Simulation summary

formula  symmetry  system  functional  result
AuFeBa2O5  Pmmm  -  r2SCAN meta-GGA  cell volume per atom 14.5 Å³ per atom
VLiN2  I-42d  temperature: 300, grain: 20  Boltzmann equation in r2SCAN  average lattice thermal conductivity at room temperature from the Boltzmann transport equation with r2SCAN 21.73 W/m-K; lowest directional κ_L at room temperature (r2SCAN, phonon BTE) 19.23 W/m-K; ratio of κ_L in the most conductive direction to that in the least conductive at room temperature (Boltzmann transport, r²SCAN) 1.39; average phonon broadening relative to mode frequency at room temperature from the BTE with the r2SCAN functional 1.0 %; r2SCAN BTE coherent share of κ_lat at room temperature 2 %; r2SCAN lattice thermal conductivity at room temperature for a grain size of 20 nm 7.7 W/m-K
FeOCl-type zirconium nitride bromide  -  -  rev-vdW-DF2  net magnetization 0.00 μB/atom
PdSeF  P42/mmc  -  r2SCAN+rVV10, from the Fermi surface  average Drude plasma frequency 4.78 eV